DFT (PBEsol) gives a (110)-oriented surface of Ag2 O3 in No. 43 (4.0 Å slab) a specific surface energy of 1.50 J m⁻².

DFT (PBEsol) gives SrCaAu2In2 in C2/m a mean atomic volume of 24.8 A^3/atom.

HSE06 hybrid DFT predicts that a (100)-oriented surface of Ag2 Ca1 Ga2 in No. 129 (4.3 Å slab) (remark: doubtful: it includes the strain energy of another functional's geometry) has a specific surface energy of 0.83 J m⁻².

N12 predicts that Fe1 N2 Sr1 in No. 14 has a density of states within about 0.4 eV of the Fermi energy of 0.599 states/eV per atom.

optB88-vdW gives a (101̄0)-oriented surface of Au5 Cu1 in No. 189 (4.2 Å slab) (remark: doubtful: it includes the strain energy of another functional's geometry) a specific surface energy of 1.23 J m⁻².

MACE-MPA-0 (machine-learned potential) gives BaPbIn4O8 in P2/m a bulk elastic modulus of 96 GPa.

r2SCAN meta-GGA gives a (0001)-oriented surface of Ba3 Mn1 N3 in No. 176 (5.4 Å slab) a density of states within about 0.2 eV of the Fermi energy of 0.502 states/eV per atom, a DOS spin polarization near E_F of 97.32 % and a largest local spin magnetic moment μ_spin of 0.458 μB.

HSE06 hybrid DFT gives a (100)-oriented surface of Au1 Bi2 Sr1 in No. 129 (4.7 Å slab) a calculated bandgap of 0.00 eV.

r2SCAN meta-GGA predicts that Ge2 Mn1 Ni1 Y1 in No. 119 has a mean atomic volume of 16.9 A^3/atom.

DFT-LDA predicts that Au1 Ba2 O4 in No. 139 has a density of states within about 0.2 eV of the Fermi energy of 0.120 states/eV per atom.

HSE06 hybrid DFT gives neutral antisite aluminum on the yttrium sublattice (Al_Y) in Al1 Sc2 Y1 in No. 123 (supercell of 32 atoms) a density of states within about 0.4 eV of the Fermi energy of 0.956 states/eV per atom.

HSE06 hybrid DFT predicts that a (010)-oriented surface of Nb1 O4 V1 in No. 60 (5.7 Å slab) has a VBM depth below vacuum of 5.89 eV.